First-principles data

Crystal, Symmetry, Case, Theory, Remark, Highest-frequency Γ mode without LO–TO splitting [1/cm]
Ta₂VMo, "Fm-3m, no. 225", -, BLYP, without LO-TO splitting, 222
ordered Ge₀.₇₅Si₀.₂₅, "Pmma, no. 51", "(010) biaxial strain, ε = +1.5%", rVV10, without LO-TO splitting, 368
Sc₃Ru₂Al, "P4/mmm, no. 123", -, HSE06, without LO-TO splitting, 339
Zr₂Pt₂GeSn, "R3m, no. 160", -, r2SCAN, without LO-TO splitting, 233